First-principles data

r2SCAN, of the electrons alone run on Cu3TaTe2Se2 [Cmm2] finished: refractive index = 2.742, birefringence = 0.091
r2SCAN, of the electrons alone, at long wavelengths run on KIr(SO4)2 [C2/m] finished: refractive index = 1.721, birefringence = 0.169
r2SCAN, of the electrons alone, at long wavelengths run on Sc2Ge2O7 [C2/c] finished: refractive index = 2.063, birefringence = 0.040; vs measured: Sc2Ge2O7 (C2/m): refractive index 1.847
r2SCAN, of the electrons alone, at long wavelengths run on Ga2Te3 (gallium telluride) [Cc] finished: refractive index = 3.104, birefringence = 0.156